Relaxed structures from a DFT study of O on C's site at the C core of the Frank partial of vacancy type in SiC (P63mc)

They can include metastable forms and reference structures, such as a clean host or a free molecule. Learned potentials proposed many of the starting structures, and made any amorphous part.

The defect in the dipole's cell (C359OSi360, charge +1, net moment 1 μB), relaxed in r2SCAN:
720
Lattice="15.9459 -19.0004 0.0069 16.0182 19.0004 0.1043 0 0 12.3107" pbc="T T T"
Si 21.261 -10.885 0.046
C 15.935 -9.071 0.032
Si 19.474 -8.434 0.049
C 14.197 -6.482 0.046
C 21.253 -9 0.053
Si 24.798 -8.041 0.066
C 19.484 -6.548 0.068
Si 15.987 -5.93 0.064
Si 21.24 -5.865 0.072
C 16.034 -4.059 0.095
C 21.257 -4.002 0.088
C 10.709 -3.691 0.061
Si 17.803 -3.438 0.099
Si 12.556 -3.339 0.097
C 17.874 -1.565 0.13
Si 16.141 -0.938 0.143
Si 21.361 -0.906 0.13
C 8.975 2.86 0.127
C 14.283 3.404 0.143
C 19.489 3.421 0.136
Si 10.719 3.738 0.146
Si 21.253 3.982 0.128
Si 16.033 4.056 0.136
C 10.687 5.588 0.105
Si 7.109 5.745 0.071
C 21.275 5.85 0.1
C 16.005 5.927 0.113
Si 12.456 6.372 0.113
Si 17.772 6.57 0.107
C 7.126 7.646 0.064
C 12.466 8.246 0.093
C 17.766 8.463 0.088
Si 10.659 8.679 0.085
Si 15.991 9.077 0.088
C 10.662 10.557 0.067
C 12.689 -1.51 0.169
Si 10.983 -0.88 0.222
C 11.023 0.911 0.239
C 16.114 0.927 0.163
C 21.26 0.918 0.239
Si 14.389 1.548 0.189
Si 19.539 1.548 0.182
Si 9.203 1.029 0.399
Si 6.321 0.238 1.259
C 7.995 -3.316 1.418
Si 4.446 -2.309 1.432
C 4.479 -0.355 1.362
Si 0.776 0.326 1.445
C 25.275 0.464 1.429
C 16.777 -16.751 1.483
C 18.612 -14.197 1.528
C 13.232 -14.033 1.511
Si 15.026 -13.485 1.522
C 15.041 -11.566 1.547
C 9.73 -11.093 1.524
Si 13.283 -10.819 1.541
C 7.945 -8.382 1.506
Si 11.514 -8.144 1.541
C 6.164 -5.672 1.483
Si 7.967 -5.229 1.472
C 2.624 -2.902 1.456
Si 27.186 0.529 1.523
C 6.338 2.286 1.492
Si 2.647 2.884 1.485
Si 20.396 -13.513 1.557
C 20.399 -11.589 1.577
Si 18.604 -10.994 1.565
C 18.598 -9.096 1.582
C 13.265 -8.924 1.556
C 23.925 -8.754 1.603
Si 16.83 -8.456 1.577
Si 22.119 -8.306 1.597
C 16.846 -6.567 1.6
C 22.12 -6.441 1.608
C 11.52 -6.256 1.556
Si 18.615 -5.937 1.609
Si 13.343 -5.833 1.588
Si 23.867 -5.709 1.603
C 18.65 -4.065 1.633
C 13.4 -3.981 1.629
C 23.846 -3.892 1.602
Si 15.19 -3.42 1.639
Si 20.403 -3.403 1.633
Si 9.814 -3.015 1.608
Si 25.495 -2.967 1.599
C 29.111 -2.935 1.581
Si 24.228 -1.088 1.562
C 30.893 -0.306 1.559
C 27.368 2.524 1.58
Si 29.182 3.027 1.59
Si 8.024 3.311 1.643
Si 23.879 3.794 1.587
C 8.024 5.213 1.62
C 23.932 5.648 1.6
C 18.638 5.931 1.648
Si 25.752 6.003 1.612
Si 9.775 6.093 1.642
Si 20.417 6.505 1.638
C 9.797 7.971 1.625
Si 7.981 8.372 1.607
C 15.121 8.42 1.631
C 20.416 8.391 1.622
Si 23.993 8.722 1.615
Si 13.329 8.941 1.629
Si 18.655 9.075 1.624
C 13.317 10.838 1.61
C 18.64 10.976 1.609
Si 11.509 11.299 1.605
Si 22.201 11.413 1.607
Si 16.856 11.631 1.607
C 11.495 13.212 1.595
C 16.84 13.554 1.59
Si 13.215 14.089 1.589
Si 18.634 14.171 1.584
Si 14.968 16.755 1.569
C 15.278 -1.555 1.679
C 20.492 -1.545 1.664
Si 13.557 -0.921 1.709
Si 18.739 -0.936 1.672
C 13.557 0.922 1.729
C 18.684 0.927 1.712
Si 16.958 1.561 1.703
C 11.672 3.313 1.688
C 16.889 3.437 1.676
C 22.092 3.358 1.67
Si 13.408 3.99 1.682
Si 18.644 4.054 1.671
C 13.368 5.836 1.654
Si 15.126 6.536 1.65
C 9.947 -1.177 1.779
Si 11.825 1.505 1.777
Si 22.181 1.501 1.808
C 8.764 -0.068 2.036
C 7.282 -0.556 2.615
Si 7.174 -2.512 2.911
Si 3.55 0.309 2.937
Si 24.468 1.269 2.928
C 14.039 -16.69 3.021
Si 15.863 -16.095 3.028
Si 8.847 -7.849 3.046
C 8.833 -5.944 3.026
Si 5.309 -4.95 3.015
C 5.344 -3 2.978
C 1.715 -0.323 2.971
C 3.579 2.24 3.012
Si 5.388 2.915 3.04
C 15.91 -14.17 3.057
Si 17.704 -13.552 3.07
Si 12.378 -13.295 3.054
C 17.715 -11.635 3.098
C 12.383 -11.377 3.076
Si 15.939 -10.967 3.091
Si 21.262 -10.884 3.125
Si 10.635 -10.568 3.066
C 15.935 -9.071 3.11
C 21.252 -8.999 3.13
C 10.6 -8.67 3.074
Si 14.179 -8.365 3.102
Si 19.474 -8.434 3.126
Si 24.798 -8.041 3.143
C 14.198 -6.485 3.124
C 19.483 -6.548 3.145
C 24.801 -6.173 3.142
Si 15.987 -5.931 3.141
Si 21.239 -5.865 3.149
Si 10.662 -5.573 3.096
Si 26.521 -5.263 3.14
C 10.71 -3.703 3.14
Si 22.996 -3.312 3.141
C 26.494 -3.337 3.136
Si 28.158 -2.329 3.117
C 23.157 -1.42 3.124
C 28.07 -0.27 3.077
Si 29.955 0.355 3.098
C 24.701 3.099 3.11
Si 26.54 3.324 3.126
C 5.378 4.871 3.086
C 26.601 5.253 3.149
Si 7.111 5.748 3.147
Si 23.075 6.326 3.147
C 7.126 7.649 3.144
C 10.662 10.557 3.145
C 21.303 10.848 3.148
C 15.973 10.98 3.149
Si 14.173 11.552 3.146
Si 19.537 11.584 3.145
C 14.147 13.492 3.13
C 19.528 13.508 3.126
Si 15.926 14.187 3.127
C 15.903 16.116 3.109
Si 17.721 16.75 3.098
C 16.035 -4.06 3.172
C 21.256 -4.001 3.166
Si 17.803 -3.438 3.176
Si 12.554 -3.34 3.172
C 17.876 -1.566 3.207
C 12.693 -1.512 3.248
Si 16.143 -0.937 3.218
Si 21.36 -0.906 3.207
C 16.119 0.928 3.242
C 8.984 2.859 3.198
C 14.288 3.406 3.223
C 19.487 3.421 3.213
Si 10.729 3.745 3.221
Si 21.252 3.982 3.205
Si 16.034 4.057 3.214
C 10.687 5.597 3.188
C 21.274 5.85 3.178
C 16.007 5.928 3.192
Si 12.458 6.375 3.19
Si 17.772 6.57 3.185
C 12.467 8.249 3.172
C 23.076 8.207 3.152
C 17.766 8.463 3.167
Si 10.66 8.68 3.163
Si 21.321 8.954 3.158
Si 15.992 9.078 3.166
Si 10.985 -0.876 3.292
C 11.04 0.914 3.345
C 21.258 0.918 3.315
Si 14.393 1.549 3.257
Si 19.536 1.548 3.258
Si 9.221 1.023 3.466
Si 6.344 0.242 4.313
C 4.492 -0.353 4.436
Si 7.968 -5.224 4.546
C 7.999 -3.309 4.494
C 2.628 -2.9 4.533
Si 4.452 -2.305 4.506
Si 0.782 0.326 4.521
C 25.275 0.464 4.507
C 16.779 -16.751 4.56
C 18.613 -14.198 4.605
C 13.232 -14.033 4.589
Si 15.026 -13.485 4.599
Si 20.397 -13.514 4.63
C 15.041 -11.566 4.625
C 9.73 -11.093 4.602
Si 18.604 -10.994 4.643
Si 13.284 -10.819 4.619
C 13.266 -8.924 4.635
C 7.945 -8.38 4.585
Si 11.514 -8.146 4.619
C 11.521 -6.259 4.634
C 6.165 -5.67 4.56
Si 24.228 -1.088 4.639
C 30.896 -0.306 4.637
Si 27.186 0.529 4.601
C 6.344 2.288 4.566
Si 2.651 2.882 4.558
Si 14.97 16.756 4.647
C 20.4 -11.589 4.655
C 18.598 -9.096 4.659
C 23.925 -8.754 4.681
Si 16.83 -8.456 4.655
Si 22.119 -8.306 4.674
C 16.846 -6.567 4.677
C 22.12 -6.441 4.686
Si 18.614 -5.937 4.687
Si 13.344 -5.834 4.665
Si 23.867 -5.709 4.681
C 18.65 -4.065 4.71
C 13.403 -3.983 4.705
C 23.846 -3.892 4.68
Si 15.193 -3.421 4.715
Si 20.403 -3.403 4.711
Si 9.818 -3.015 4.68
Si 25.495 -2.968 4.676
C 29.112 -2.935 4.659
C 20.492 -1.545 4.742
Si 18.739 -0.936 4.75
C 27.367 2.524 4.658
Si 29.182 3.028 4.668
Si 8.028 3.308 4.707
C 22.092 3.358 4.747
Si 23.879 3.794 4.665
Si 18.644 4.054 4.749
C 8.026 5.211 4.699
C 23.932 5.648 4.677
C 13.369 5.837 4.733
C 18.638 5.931 4.727
Si 25.752 6.003 4.69
Si 9.775 6.093 4.72
Si 15.127 6.537 4.727
Si 20.417 6.505 4.716
C 9.797 7.972 4.706
Si 7.981 8.371 4.686
C 15.121 8.421 4.709
C 20.416 8.392 4.701
Si 23.993 8.723 4.693
Si 13.329 8.942 4.707
Si 18.655 9.076 4.702
C 13.318 10.838 4.688
C 18.641 10.977 4.687
Si 11.509 11.299 4.683
Si 22.202 11.415 4.684
Si 16.857 11.632 4.685
C 11.495 13.212 4.673
C 16.842 13.555 4.668
Si 13.216 14.09 4.667
Si 18.636 14.173 4.661
C 15.286 -1.556 4.756
Si 13.568 -0.921 4.776
C 13.573 0.922 4.808
C 18.686 0.927 4.791
Si 11.846 1.507 4.849
Si 16.962 1.561 4.779
C 11.677 3.315 4.773
C 16.89 3.437 4.755
Si 13.412 3.992 4.759
C 9.954 -1.178 4.864
Si 22.18 1.5 4.884
C 8.774 -0.065 5.117
C 7.287 -0.542 5.699
Si 7.179 -2.501 5.984
C 1.722 -0.322 6.049
Si 3.561 0.31 6.008
Si 24.468 1.269 6.006
C 14.04 -16.69 6.098
Si 15.864 -16.095 6.104
C 15.911 -14.17 6.134
Si 17.705 -13.552 6.147
Si 12.378 -13.295 6.132
Si 10.635 -10.567 6.144
Si 8.847 -7.846 6.124
C 8.835 -5.937 6.104
Si 5.312 -4.946 6.091
C 5.35 -2.996 6.055
C 3.581 2.24 6.088
Si 5.387 2.919 6.105
C 17.715 -11.635 6.175
C 12.383 -11.377 6.154
Si 15.939 -10.967 6.169
Si 21.262 -10.886 6.202
C 15.935 -9.071 6.187
C 21.253 -9.001 6.208
C 10.6 -8.669 6.153
Si 14.179 -8.364 6.18
Si 19.474 -8.435 6.204
Si 24.798 -8.041 6.221
C 14.197 -6.483 6.204
C 19.483 -6.549 6.223
C 24.801 -6.173 6.219
Si 15.987 -5.931 6.219
Si 21.24 -5.865 6.227
Si 10.665 -5.572 6.172
Si 26.521 -5.263 6.218
C 21.256 -4.002 6.243
C 10.717 -3.701 6.217
Si 12.563 -3.344 6.246
Si 22.996 -3.312 6.219
C 26.494 -3.336 6.213
Si 28.159 -2.329 6.194
C 23.157 -1.42 6.202
C 28.07 -0.27 6.155
Si 29.956 0.356 6.175
C 24.701 3.099 6.187
Si 26.54 3.324 6.204
C 5.377 4.871 6.162
C 26.601 5.253 6.226
Si 7.111 5.741 6.224
Si 23.075 6.327 6.225
C 7.127 7.644 6.224
C 12.466 8.247 6.25
C 23.076 8.208 6.23
C 17.766 8.463 6.245
Si 10.659 8.679 6.242
Si 21.321 8.955 6.236
Si 15.991 9.078 6.244
C 10.662 10.557 6.224
C 21.305 10.852 6.226
C 15.973 10.98 6.228
Si 14.173 11.552 6.224
Si 19.538 11.587 6.223
C 14.148 13.492 6.209
C 19.531 13.51 6.204
Si 15.928 14.188 6.204
C 15.906 16.118 6.187
Si 17.726 16.752 6.174
C 16.035 -4.06 6.25
Si 17.804 -3.439 6.254
C 17.877 -1.566 6.287
C 12.712 -1.516 6.32
Si 11.013 -0.887 6.347
Si 16.145 -0.939 6.296
Si 21.361 -0.906 6.285
C 16.127 0.926 6.323
Si 19.538 1.548 6.336
Si 14.408 1.55 6.327
C 8.989 2.859 6.276
C 14.288 3.405 6.305
C 19.489 3.421 6.291
Si 10.728 3.743 6.296
Si 21.253 3.982 6.283
Si 16.036 4.057 6.293
C 10.688 5.591 6.271
C 21.275 5.85 6.256
C 16.007 5.928 6.27
Si 12.458 6.374 6.266
Si 17.773 6.571 6.263
C 11.066 0.903 6.431
C 21.26 0.918 6.393
Si 9.258 1.039 6.519
Si 6.343 0.272 7.378
C 4.506 -0.349 7.518
C 16.779 -16.751 7.637
C 6.172 -5.66 7.638
Si 7.975 -5.215 7.627
C 8.012 -3.281 7.578
C 2.634 -2.896 7.612
Si 4.459 -2.301 7.582
Si 0.781 0.326 7.595
C 25.276 0.463 7.584
C 6.34 2.292 7.639
Si 2.65 2.884 7.633
C 18.613 -14.198 7.682
C 13.232 -14.033 7.666
Si 15.026 -13.485 7.677
Si 20.395 -13.515 7.707
C 15.041 -11.566 7.703
C 20.399 -11.591 7.733
C 9.73 -11.092 7.68
Si 18.603 -10.994 7.72
Si 13.284 -10.819 7.696
C 18.599 -9.097 7.737
C 13.266 -8.924 7.712
Si 16.83 -8.456 7.732
C 7.946 -8.379 7.662
Si 11.515 -8.145 7.697
C 11.522 -6.256 7.713
Si 13.344 -5.83 7.746
C 29.112 -2.934 7.736
Si 24.228 -1.088 7.717
C 30.896 -0.305 7.713
Si 27.186 0.529 7.678
C 27.368 2.524 7.735
Si 29.182 3.028 7.745
Si 23.879 3.794 7.743
C 16.844 13.557 7.746
Si 13.216 14.09 7.745
Si 18.639 14.175 7.739
Si 14.97 16.756 7.724
C 23.925 -8.755 7.759
Si 22.119 -8.307 7.752
C 16.847 -6.567 7.755
C 22.12 -6.441 7.764
Si 18.615 -5.937 7.764
Si 23.867 -5.709 7.758
C 18.65 -4.066 7.788
C 13.402 -3.974 7.789
C 23.846 -3.892 7.758
Si 15.195 -3.423 7.795
Si 20.404 -3.403 7.789
Si 9.839 -3.016 7.756
Si 25.495 -2.967 7.754
C 15.285 -1.557 7.839
C 20.494 -1.545 7.82
Si 18.741 -0.936 7.828
Si 8.023 3.295 7.783
C 16.893 3.437 7.833
C 22.092 3.358 7.825
Si 13.419 3.99 7.843
Si 18.647 4.054 7.827
C 8.026 5.196 7.781
C 23.932 5.649 7.755
C 13.363 5.831 7.811
C 18.639 5.931 7.804
Si 25.752 6.003 7.768
Si 9.77 6.09 7.797
Si 15.126 6.535 7.806
Si 20.418 6.505 7.793
C 9.796 7.968 7.784
Si 7.98 8.371 7.763
C 15.119 8.418 7.787
C 20.416 8.392 7.778
Si 23.994 8.724 7.77
Si 13.327 8.939 7.785
Si 18.656 9.077 7.78
C 13.317 10.837 7.766
C 18.642 10.979 7.765
Si 11.509 11.299 7.76
Si 22.205 11.418 7.762
Si 16.858 11.633 7.763
C 11.496 13.212 7.75
C 10.01 -1.168 7.935
Si 13.569 -0.93 7.856
C 13.588 0.915 7.892
C 18.689 0.927 7.87
Si 11.902 1.512 7.876
Si 16.966 1.561 7.86
C 11.669 3.287 7.868
Si 22.181 1.5 7.963
C 8.89 -0.079 8.138
C 7.343 -0.484 8.77
C 5.361 -2.979 9.136
Si 7.198 -2.507 9.091
C 1.718 -0.322 9.123
Si 3.548 0.315 9.082
Si 24.469 1.269 9.083
C 14.04 -16.69 9.175
Si 15.864 -16.095 9.181
C 15.91 -14.17 9.211
Si 17.704 -13.552 9.225
Si 12.379 -13.295 9.21
C 12.383 -11.377 9.231
Si 15.939 -10.967 9.246
Si 10.636 -10.567 9.222
C 10.601 -8.669 9.23
Si 8.848 -7.847 9.201
C 8.837 -5.937 9.181
Si 5.318 -4.943 9.171
C 28.07 -0.27 9.232
C 3.578 2.242 9.165
Si 5.38 2.918 9.187
C 5.377 4.868 9.242
C 17.715 -11.635 9.253
Si 21.261 -10.885 9.279
C 15.935 -9.071 9.265
C 21.253 -9.001 9.286
Si 14.179 -8.364 9.258
Si 19.474 -8.435 9.282
Si 24.798 -8.041 9.298
C 14.198 -6.483 9.281
C 19.484 -6.549 9.301
C 24.801 -6.174 9.297
Si 15.988 -5.931 9.297
Si 21.24 -5.865 9.305
Si 10.666 -5.572 9.252
Si 26.521 -5.263 9.295
C 16.036 -4.06 9.329
C 21.256 -4.002 9.321
C 10.716 -3.694 9.295
Si 17.805 -3.439 9.333
Si 12.555 -3.329 9.328
Si 22.996 -3.312 9.296
C 26.494 -3.336 9.291
Si 28.159 -2.329 9.272
C 23.157 -1.421 9.279
Si 29.956 0.356 9.252
C 24.702 3.099 9.265
Si 26.54 3.324 9.281
C 26.601 5.253 9.304
C 10.669 5.569 9.344
Si 7.107 5.743 9.301
C 21.275 5.85 9.334
C 16.006 5.927 9.347
Si 23.076 6.327 9.302
Si 12.451 6.365 9.345
Si 17.773 6.571 9.34
C 7.125 7.644 9.299
C 12.463 8.24 9.327
C 23.076 8.208 9.307
C 17.766 8.463 9.322
Si 10.657 8.679 9.318
Si 21.322 8.956 9.313
Si 15.99 9.077 9.322
C 10.662 10.556 9.3
C 21.306 10.853 9.302
C 15.973 10.979 9.304
Si 14.173 11.552 9.301
Si 19.54 11.588 9.3
C 14.148 13.492 9.286
C 19.535 13.515 9.282
Si 15.927 14.188 9.281
C 15.905 16.118 9.264
Si 17.724 16.752 9.251
C 17.878 -1.566 9.365
C 12.677 -1.483 9.407
Si 10.973 -0.868 9.445
Si 16.147 -0.939 9.377
Si 21.361 -0.906 9.363
C 16.127 0.926 9.403
Si 19.539 1.548 9.416
Si 14.412 1.551 9.418
C 8.958 2.76 9.372
C 14.294 3.403 9.381
C 19.489 3.421 9.369
Si 10.705 3.715 9.377
Si 21.254 3.982 9.361
Si 16.042 4.057 9.371
O 11.221 0.881 9.459
C 21.261 0.918 9.472
Si 8.711 0.905 9.637
C 4.468 -0.348 10.6
Si 6.263 0.276 10.563
C 16.778 -16.751 10.715
C 13.232 -14.033 10.744
C 7.946 -8.38 10.739
C 6.17 -5.665 10.717
Si 7.975 -5.226 10.706
C 8.011 -3.301 10.66
C 2.629 -2.898 10.688
Si 4.45 -2.309 10.666
Si 0.778 0.326 10.674
C 25.276 0.464 10.662
C 6.328 2.288 10.735
Si 2.648 2.884 10.714
C 18.612 -14.198 10.761
Si 15.026 -13.485 10.754
Si 20.395 -13.515 10.787
C 15.041 -11.566 10.78
C 20.399 -11.591 10.81
C 9.73 -11.093 10.757
Si 18.603 -10.994 10.798
Si 13.283 -10.819 10.774
C 18.598 -9.097 10.815
C 13.265 -8.924 10.789
C 23.925 -8.755 10.836
Si 16.83 -8.456 10.81
Si 22.119 -8.307 10.83
Si 11.515 -8.144 10.775
C 16.847 -6.567 10.833
C 22.12 -6.441 10.841
C 11.522 -6.255 10.791
Si 18.615 -5.937 10.842
Si 13.344 -5.829 10.82
Si 23.867 -5.709 10.836
C 23.847 -3.892 10.835
Si 9.83 -3.008 10.833
Si 25.496 -2.968 10.832
C 29.112 -2.935 10.814
Si 24.228 -1.088 10.795
C 30.895 -0.305 10.791
Si 27.186 0.529 10.756
C 27.368 2.524 10.813
Si 29.182 3.028 10.823
Si 23.879 3.794 10.82
C 8.023 5.205 10.85
C 23.932 5.649 10.832
Si 25.752 6.003 10.845
Si 7.98 8.371 10.839
Si 23.993 8.723 10.847
C 13.317 10.836 10.842
C 18.641 10.977 10.841
Si 11.509 11.299 10.837
Si 22.204 11.416 10.84
Si 16.857 11.632 10.84
C 11.496 13.212 10.827
C 16.842 13.556 10.823
Si 13.216 14.09 10.822
Si 18.637 14.173 10.817
Si 14.969 16.756 10.801
C 18.65 -4.065 10.866
C 13.4 -3.972 10.86
Si 15.193 -3.422 10.872
Si 20.404 -3.403 10.866
C 15.28 -1.555 10.912
C 20.493 -1.545 10.898
Si 13.562 -0.929 10.946
Si 18.74 -0.936 10.907
C 18.688 0.927 10.948
Si 16.964 1.562 10.939
Si 8.025 3.314 10.887
C 11.656 3.275 10.904
C 16.893 3.437 10.912
C 22.093 3.358 10.903
Si 13.411 3.983 10.909
Si 18.647 4.054 10.905
C 13.359 5.826 10.887
C 18.638 5.931 10.881
Si 9.771 6.091 10.876
Si 15.124 6.533 10.883
Si 20.418 6.505 10.871
C 9.796 7.968 10.858
C 15.118 8.417 10.864
C 20.416 8.392 10.854
Si 13.327 8.939 10.862
Si 18.655 9.076 10.857
C 9.959 -1.13 10.987
C 13.554 0.915 10.954
Si 11.855 1.502 11.04
Si 22.181 1.501 11.042
C 8.717 -0.086 11.294
C 7.263 -0.581 11.855
Si 5.307 -4.954 12.25
C 5.339 -3.004 12.213
Si 7.166 -2.527 12.157
C 1.71 -0.323 12.204
Si 3.535 0.315 12.18
Si 24.469 1.269 12.161
C 3.574 2.242 12.248
C 14.04 -16.69 12.253
Si 15.864 -16.095 12.26
C 15.91 -14.17 12.289
Si 17.704 -13.552 12.303
Si 12.379 -13.295 12.287
C 17.715 -11.635 12.33
C 12.383 -11.378 12.309
Si 15.939 -10.967 12.324
Si 10.636 -10.568 12.299
C 10.6 -8.67 12.307
Si 14.178 -8.363 12.334
Si 8.848 -7.85 12.279
C 8.835 -5.943 12.259
Si 10.662 -5.569 12.328
Si 28.158 -2.329 12.349
C 28.07 -0.27 12.31
Si 29.955 0.355 12.33
Si 5.377 2.922 12.288
C 24.702 3.099 12.343
C 5.376 4.871 12.32
C 15.903 16.116 12.342
Si 17.721 16.75 12.331
C 24.801 -6.174 12.374
Si 26.521 -5.263 12.373
Si 22.996 -3.312 12.374
C 26.494 -3.337 12.368
C 23.157 -1.421 12.357
Si 26.54 3.324 12.359
C 26.601 5.253 12.381
Si 23.075 6.327 12.38
C 23.076 8.207 12.385
Si 21.321 8.954 12.39
C 21.304 10.85 12.379
C 15.973 10.979 12.381
Si 14.173 11.552 12.378
Si 19.536 11.584 12.378
C 14.147 13.492 12.363
C 19.527 13.506 12.359
Si 15.926 14.187 12.359
